Calculations on an F atom (bonded to S; one of 5 alike) of intact adsorbed SF6 on bare monoclinic ZrO2(-111) (coverage 0.75 per nm²) with r2SCAN ΔSCF on r2SCAN+rVV10 geometries (remark: not checked against measurements) yield an initial-state contribution to the F 1s core-level shift relative to F bonded to S in gas-phase SF₆ of 0.72 eV. With r2SCAN ΔSCF on r2SCAN+rVV10 geometries, we obtain for an F atom (bonded to W; F-W 1.84 Å; one of 2 alike) of intact adsorbed WF6 on bare GaN (10-10) substrate (coverage 1.01 per nm²) (remark: not checked against measurements; partly dissociated, with a bond stretched by over 18%) an initial-state contribution to the F 1s core-level shift relative to F bonded to W in gas-phase WF₆ of -1.25 eV.